Calculated properties

## AuCu4In (F-43m)
DFT (LDA) results
electronic DOS in a window of about ±0.4 eV centered on the Fermi energy: 0.330 states/eV per atom

## Al5P4Sb (I-4), neutral Al-on-Sb antisite, 40-atom cell
DFT-HSE06 results
mean radial shift ⟨Δr⟩ of the defect's first neighbours (negative if inward): -0.015 Å
maximum displacement of a host atom from its unrelaxed position: 0.128 Å

## orthorhombic Mo2W2NbTa2 (Amm2)
DFT-r2SCAN results
electronic DOS in a window of about ±0.4 eV centered on the Fermi energy: 0.609 states/eV per atom
Ta3W2Mo2–Nb3W2Mo2 mixing energy (Fmmm endmembers as reference): 1.098 meV/atom

## orthorhombic InMn5Ti3 (Imm2)
BEEF-vdW results
remark: doubtful: it includes the strain energy of another functional's geometry
Ti8In–Mn8In mixing energy (I4/mmm endmembers as reference): -148.6 meV/atom

## GaSe, neutral Ga vacancy in a sheet, 36-atom cell
DFT-HSE06 results
remark: doubtful
WF: 5.9 eV

## triclinic Zn3AsPO8 (P1)
vdW-DF-cx results
electron effective mass: 0.39 m_e

## tetragonal Au2Mg2Ca (I4/mmm)
HSE12s results
electronic DOS in a window of about ±0.4 eV centered on the Fermi energy: 0.372 states/eV per atom

## orthorhombic CoTi (Pnma), (1 0 0) facet, 7.8-Å-thick slab
r²SCAN+rVV10 results
electronic DOS in a window of about ±0.2 eV centered on the Fermi energy: 0.837 states/eV per atom